Calculated properties

Formula  Symmetry  Case  Method  Remark  Result
SnCd5O6  P31m  -  MACE-MPA-0 (machine-learned potential)  without LO-TO splitting  highest-frequency Γ mode without LO–TO splitting 425 cm^-1
TaWSSe3  P3m1  -4.5% uniaxial strain along [11-20], other dimensions held  PBE+D3(BJ)  -  theoretical energy gap 0.00 eV
Sn2GeSiO8  P2/m  -2% biaxial strain in the (001) plane  PBEsol  -  a 4.454 angstrom; unit-cell parameter b 2.949 angstrom; c lattice constant 9.320 angstrom; mass density 6.324 g cm⁻³; mean nearest-neighbour (NN) spacing 1.876 angstrom; shortest center-to-vertex distance in the Ge coordination polyhedron 1.894 angstrom
TaWRu  Amm2  -  PBEsol  -  mean density of states in a window of roughly ±0.2 eV centred on EF 0.823 states/eV per atom
Ta3NbC4  C2/m  -  PET-OMat-S (machine-learned potential)  -  volume 11.3 Å^3/atom
CsAuSe  Cmcm  (001)-plane biaxial strain: +2.25%  PBEsol  -  theoretical lowest direct bandgap 1.834 eV
InTaO4  P2/c  keeping the GdTaO4 lattice  HSE03  -  theoretical energy gap 4.22 eV
ordered Ge0.25Si0.75O2  P3  uniaxially strained by +0.8% along [0001]  PBEsol  -  volume 16.3 Å^3/atom
Hf3P2S3  P-62m  -1.5% biaxial strain in the (0001) plane  PBE  -  volume 19.1 Å^3/atom
AlSb  P4/mmm  keeping the GaSb lattice  PBEsol  -  mean density of states in a window of roughly ±0.2 eV centred on EF 0.495 states/eV per atom
VNbC  P3m1  -  PBEsol  -  theoretical energy gap 0.00 eV
tetragonal PbTiO3  P4mm  +1% biaxial strain in the (001) plane  r2SCANh  -  theoretical energy gap 3.03 eV